Simulation summary

PBE+D3(BJ) gives Pt1 Se4 V1 in C2/m, no. 12 (-2.4% equibiaxial strain in (100)) an average volume per atom of 19.6 A^3/atom. DFT (PBEsol) predicts that Al3As2Sb in Cm (+3% biaxial strain in the (001) plane) has a hole effective mass (harmonic mean over directions) of 0.187 m_e, an elastic strain energy of 14.88 meV per atom and a mean in-plane stress (negative in compression) of 3.129 GPa. DFT (PBEsol) gives Cu1 In2 in Fm-3m, no. 225 (uniaxial strain ε = +1.6% along [001]) a calculated E_gap of 0.00 eV. PW91 predicts that hexagonal diplatinum silicide (+2.4% equibiaxial strain in (0001)) has a DOS near E_F (about ±0.2 eV) of 0.201 states/eV per atom, an elastic strain energy of 8.501 meV per atom and a mean in-plane stress (negative in compression) of 3.953 GPa.